{"formula": "Cu₁₂Zn₃Ge", "sg": "P4/mmm, tetragonal", "xc": "DFT-r2SCAN", "Ge 4p orbital occupancy per atom": 3.5, "centre of gravity of the occupied Ge 4p states with respect to the Fermi energy [eV]": -4.29}
{"formula": "TiMoSb₄", "sg": "Cm, monoclinic", "case": "recoil-free γ-ray resonance absorption by antimony-121", "xc": "DFT-r2SCAN", "mean IS (vs. InSb) [mm/s]": -0.19}
{"formula": "Mg5HfIr6", "sg": "Cmmm", "xc": "DFT-r2SCAN", "ε″ (interband, 3 eV)": 10, "ε″ (interband, 5 eV)": 8.7}
{"formula": "BaMg₂In", "sg": "P4/nmm, tetragonal", "xc": "DFT-r2SCAN", "optical dielectric constant (real part, 633 nm)": -11, "imaginary part of the dielectric constant at a wavelength of 633 nm": 20}
{"formula": "C₄H₆Cl₂CuN₂O₂", "sg": "Pc, monoclinic", "xc": "r2SCAN+rVV10", "total magnetic moment per atom [μ_B/atom]": 0.1}
{"formula": "Li₂CaAt₄", "sg": "C2/m, monoclinic", "xc": "r2SCAN shifted to the HSE06 gap + SOC", "refractive index at 589 nm at 14° to the c axis": 2.31, "refractive index at 589 nm for light polarized along b": 2.32, "principal refractive index at 589 nm (40° from a)": 2.33}
{"formula": "RbCoScCl₆", "sg": "C2, monoclinic", "xc": "r2SCAN+U+rVV10", "E above hull [meV atom⁻¹]": 30, "calculated density [g/cc]": 2.61}
{"formula": "ZrCo₃B", "sg": "Pm-3m, cubic", "xc": "DFT-r2SCAN", "C_abs/V of a small sphere in water (400–700 nm) [μm²/μm³]": 11, "C_abs/V of a small sphere in water (700–1350 nm) [μm²/μm³]": 3.7}
{"formula": "Mg₂TiPd₃", "sg": "Cmmm, orthorhombic", "xc": "DFT-r2SCAN", "ΔEf [eV atom⁻¹]": -0.7}
{"formula": "CuTiF6", "sg": "I4/mmm", "xc": "r2SCAN+U", "Cu 3d orbital occupancy per atom": 9.0, "VBM-referenced center of mass of the occupied Cu 3d partial DOS [eV]": -2.75, "Ti 3d orbital occupancy per atom": 1.7, "VBM-referenced center of mass of the occupied Ti 3d partial DOS [eV]": -3.85, "F 2p orbital occupancy per atom": 5.6, "VBM-referenced center of mass of the occupied F 2p partial DOS [eV]": -2.78}
{"formula": "C₃H₃NO₂S₂", "sg": "P2₁/c, monoclinic", "xc": "r2SCAN+rVV10", "N 2p orbital occupancy per atom": 1.9, "VBM-referenced center of mass of the occupied N 2p partial DOS [eV]": -7.77, "S 3p orbital occupancy per atom": 3.7, "VBM-referenced center of mass of the occupied S 3p partial DOS [eV]": -3.15}
{"formula": "LuIrH₃", "sg": "Cmcm, orthorhombic", "xc": "DFT-r2SCAN", "intraband plasma frequency [eV]": 4.62, "Fermi velocity vF (rms) [×10⁵ m/s]": 10.4, "interconnect figure of merit ρλ [×10⁻¹⁶ Ω m²]": 24.2, "minimum plasma frequency [eV]": 0.78, "ωp,max [eV]": 7.90, "ρλ product along the best axis [×10⁻¹⁶ Ω m²]": 8.25}
{"formula": "K₂CaP₄O₁₂", "sg": "I-4, tetragonal", "xc": "DFT-r2SCAN", "E(VB) − E(VB−1) [eV]": 0.01}
{"formula": "Ba₂SnSbS₅", "sg": "Cmc2₁, orthorhombic", "case": "recoil-free γ-ray resonance absorption by antimony-121", "xc": "r2SCAN+rVV10", "antimony isomer shift referenced to InSb [mm/s]": -7.10, "eQV_zz(Sb) [mm/s]": 7.62, "EFG tensor eigenvalue Vzz for Sb [×10²¹ V/m²]": 17.4, "antimony electric field gradient (EFG) asymmetry parameter": 0.98}
{"formula": "K₃Zn₂FeF₉", "sg": "C2/m, monoclinic", "xc": "r2SCAN+U", "electron DOS effective mass [mₑ]": 0.49, "Nc at 300 K [per cm³]": 8.7e+18, "CB1–CB2 separation within the CBM spin channel [eV]": 0.60, "hole DOS effective mass [mₑ]": 25, "effective density of states for holes at T = 300 K [per cm³]": 3.2e+21, "splitting between the top valence band and the next same-spin band [eV]": 1.48}
{"formula": "Hf2Cu3Ga4", "sg": "Cmce", "xc": "DFT-r2SCAN", "ε″ (interband, 0.5 eV)": 69, "ε″ (interband, 0.75 eV)": 60, "ε″ (interband, 1 eV)": 46, "ε″ (interband, 1.25 eV)": 30, "ε″ (interband, 1.5 eV)": 23, "ε″ (interband, 2 eV)": 20}
{"formula": "Th₃Bi₄", "sg": "I-43d, cubic", "xc": "r2SCAN+rVV10", "size of the Bi NMR quadrupolar coupling CQ [MHz]": 70.8, "maximum bismuth nuclear quadrupole resonance (NQR) frequency [MHz]": 11.8}
{"formula": "TlOF", "sg": "Pnma, orthorhombic", "xc": "DFT-HSE06", "theoretical direct band gap [eV]": 2.02, "theoretical Eg (with SOC) [eV]": 1.65, "theoretical lowest direct bandgap including spin-orbit interaction [eV]": 2.03}
{"formula": "RbNiIrCl₆", "sg": "P312, trigonal", "xc": "r2SCAN+U+rVV10", "average net Bader charge per Rb atom [e]": 0.89, "average net Bader charge per Ni atom [e]": 1.17, "average net Bader charge per Ir atom [e]": 1.07, "average net Bader charge per Cl atom [e]": -0.52}
{"formula": "W₂Ru₃Ir₃", "sg": "Pm, monoclinic", "xc": "DFT-r2SCAN", "D(EF) with spin-orbit interaction [per eV per atom]": 0.42, "cohesive energy with SOC [eV atom⁻¹]": 6.89}
{"formula": "Cs2WOF5", "sg": "I4mm", "xc": "r2SCAN+U", "E above hull [meV atom⁻¹]": 0.0, "calculated density [g/cc]": 4.83}
{"formula": "C₁₀H₁₀AgClN₄O₄S", "sg": "P2₁2₁2, orthorhombic", "xc": "r2SCAN+rVV10", "average net Bader charge per Cl atom [e]": 3.29}
{"formula": "Ra₂LaCu₂CoO₇", "sg": "Pmmm, orthorhombic", "xc": "r2SCAN+U", "magnitude of the Cu spin magnetic moment with spin-orbit coupling [μ_B]": 0.50, "magnitude of the Co spin magnetic moment with spin-orbit coupling [μ_B]": 1.71}
{"formula": "SrIrF₆", "sg": "R-3, rhombohedral", "xc": "DFT-r2SCAN", "m* of holes parallel to the (001) plane [mₑ]": 15, "hole effective mass along the c axis [mₑ]": 13}
{"formula": "La₂CuZn₄Si₃", "sg": "P-4m2, tetragonal", "xc": "DFT-r2SCAN", "C_abs/V of a small sphere in water (400–700 nm) [μm²/μm³]": 12, "C_abs/V of a small sphere in water (700–1350 nm) [μm²/μm³]": 4.5}
{"formula": "K₂NaBiF₆", "sg": "P2₁/c, monoclinic", "xc": "DFT-r2SCAN", "mean atomic volume [Å3/atom]": 17}
{"formula": "Ta₂NiSi", "sg": "Amm2, orthorhombic", "xc": "DFT-r2SCAN", "average Bader volume per Ta atom [Å³]": 14.7, "average Bader volume per Ni atom [Å³]": 14.1, "average Bader volume per Si atom [Å³]": 15.3}
{"formula": "Pd₄In₃Sn", "sg": "Im-3m, cubic", "xc": "DFT-r2SCAN", "dNN(Pd–In) [Å]": 2.84, "dNN(Pd–Sn) [Å]": 2.84}
{"formula": "Y3Pt12Sb", "sg": "P4/mmm", "xc": "DFT-r2SCAN", "C_abs/V of a small sphere in water (400–700 nm) [μm²/μm³]": 8.9, "C_abs/V of a small sphere in water (700–1350 nm) [μm²/μm³]": 4.4}
{"formula": "MgNiP₄O₁₂", "sg": "C2/c, monoclinic", "xc": "r2SCAN+U", "average Bader volume per Mg atom [Å³]": 4.7, "average Bader volume per Ni atom [Å³]": 8.7, "average Bader volume per P atom [Å³]": 2.8, "average Bader volume per O atom [Å³]": 15.4}
{"formula": "CoPd₂Pt₈", "sg": "C2/m, monoclinic", "xc": "DFT-r2SCAN", "total magnetic moment per atom [μ_B/atom]": 0.4}
{"formula": "Mg₃GaSn₂", "sg": "Cmmm, orthorhombic", "xc": "DFT-r2SCAN", "mean atomic volume [Å3/atom]": 22}